Relaxed structures from a DFT study of Zr on Hf's site next to Zr on Hf's site in HfO2 (Pca21)

They can include metastable forms, forms that only their symmetry keeps from distorting, and reference structures, such as a clean host or a free molecule. Many lattices were held, and may come from another functional. Learned potentials proposed many of the starting structures, and made any amorphous part.

A supercell with the defect (46 Hf, 96 O and 2 Zr atoms, charge -1, net moment 1 μB), relaxed in HSE06:
144
Lattice="-5.2461 -10.0602 5.0588 -5.2461 5.0301 -10.1176 5.2461 -5.0301 -10.1176" pbc="T T T"
Hf -0.172 -1.162 -17.709
O -1.404 -4.833 -16.437
O -1.406 0.191 -16.444
O -0.707 -2.166 -15.889
Hf -2.437 -6.185 -15.155
Hf 0.175 -3.854 -15.176
Hf -2.447 -1.169 -15.17
O -3.834 -5.209 -13.91
O -1.21 -4.839 -13.909
O -3.837 -0.189 -13.91
O -1.215 0.185 -13.914
O -1.909 -7.192 -13.35
O -4.543 -2.86 -13.359
O 0.703 -2.862 -13.363
O -1.921 -2.17 -13.361
O -4.527 -7.876 -13.332
Hf -2.809 -8.881 -12.643
Hf -5.423 -6.213 -12.64
Hf -0.17 -6.206 -12.639
Hf -2.803 -3.853 -12.634
Hf 2.451 -3.854 -12.649
Hf -0.175 -1.174 -12.644
Hf -2.803 1.173 -12.627
O -4.036 -10.245 -11.373
O -1.412 -9.862 -11.382
O -4.037 -5.22 -11.38
O 1.211 -5.213 -11.383
O 3.82 -4.882 -11.404
O -1.41 -4.839 -11.383
O -4.039 -0.209 -11.383
O -1.403 0.17 -11.39
O -3.327 -7.891 -10.816
O -5.961 -7.201 -10.833
O -0.704 -7.189 -10.825
O -3.328 -2.868 -10.827
O 1.919 -2.865 -10.832
O -5.957 -2.18 -10.831
O -0.704 -2.175 -10.835
O -3.297 2.099 -10.787
Hf -2.455 -11.227 -10.121
Hf -5.076 -8.881 -10.109
Hf 0.175 -8.881 -10.115
Hf -2.45 -6.2 -10.111
Hf 2.799 -6.208 -10.108
Hf -5.087 -3.866 -10.105
Hf 0.175 -3.858 -10.113
Hf -2.451 -1.176 -10.113
Hf -5.073 1.166 -10.108
O -3.843 -10.247 -8.853
O -1.22 -9.864 -8.861
O -3.834 -5.218 -8.853
O 1.401 -5.22 -8.854
O -6.453 -4.881 -8.877
O 4.008 -4.859 -8.857
O -1.216 -4.839 -8.854
O -1.213 0.181 -8.862
O -3.839 -0.204 -8.848
O -6.456 0.189 -8.846
O -1.931 -12.219 -8.311
O -4.545 -7.887 -8.304
O 0.704 -7.876 -8.299
O -7.173 -7.207 -8.298
O -1.92 -7.191 -8.298
O 3.33 -7.204 -8.301
O -4.543 -2.87 -8.297
O 0.706 -2.863 -8.304
O -7.159 -2.157 -8.304
O -1.916 -2.173 -8.306
O -4.547 2.165 -8.296
Hf -0.184 -11.216 -7.594
Hf -2.804 -8.879 -7.587
Hf 2.454 -8.882 -7.581
Hf -5.429 -6.191 -7.583
Hf -0.172 -6.196 -7.58
Hf -2.797 -3.858 -7.582
Hf 2.454 -3.859 -7.589
Hf -5.429 -1.185 -7.581
Hf -0.173 -1.175 -7.586
Hf -2.805 1.169 -7.587
Zr -8.133 -3.845 -7.512
O -4.027 -10.251 -6.331
O 1.219 -10.251 -6.325
O -1.407 -9.843 -6.329
O -9.198 -5.402 -6.263
O -4.015 -5.225 -6.326
O 1.22 -5.215 -6.322
O -6.609 -4.844 -6.308
O -1.401 -4.833 -6.321
O -4.032 -0.186 -6.321
O -1.412 0.183 -6.337
O -0.721 -12.208 -5.812
O -3.324 -7.893 -5.776
O 1.918 -7.889 -5.767
O -5.948 -7.219 -5.786
O -0.698 -7.192 -5.772
O -3.327 -2.859 -5.777
O 1.92 -2.859 -5.773
O -5.941 -2.159 -5.76
O -0.702 -2.167 -5.775
O -3.332 2.169 -5.776
O -8.541 -2.859 -5.721
Zr 0.198 -13.941 -5.108
Hf -2.435 -11.236 -5.067
Hf -5.07 -8.894 -5.058
Hf 0.175 -8.885 -5.055
Hf -2.445 -6.201 -5.057
Hf -5.072 -3.863 -5.059
Hf -2.447 -1.171 -5.054
Hf -7.678 -6.221 -5.048
Hf 0.183 -3.849 -5.043
O -3.839 -10.256 -3.804
O -1.21 -9.88 -3.803
O -9.074 -5.232 -3.765
O -3.831 -5.215 -3.796
O -6.456 -4.845 -3.789
O -1.212 -4.843 -3.792
O -3.838 -0.189 -3.795
O -1.226 0.215 -3.806
O -1.918 -12.233 -3.257
O -4.542 -7.89 -3.262
O -1.914 -7.208 -3.262
O -1.911 -2.169 -3.255
O -7.159 -7.21 -3.231
O -4.537 -2.86 -3.242
O 0.706 -2.862 -3.23
Hf -2.798 -8.893 -2.541
Hf -5.422 -6.203 -2.523
Hf -0.185 -6.208 -2.517
Hf -2.794 -3.856 -2.52
Hf -0.171 -1.149 -2.523
O -4.03 -10.249 -1.275
O -1.417 -9.872 -1.273
O -4.045 -5.213 -1.265
O -1.423 -4.861 -1.259
O -3.33 -7.885 -0.769
O -5.973 -7.198 -0.742
O -3.335 -2.856 -0.724
O -0.713 -2.195 -0.714
Hf -2.455 -11.221 0.018
Hf -5.073 -8.871 -0.016
Hf -2.464 -6.226 0.031
O -3.888 -10.247 1.26
O -3.829 -5.168 1.256
O -4.524 -7.765 1.662
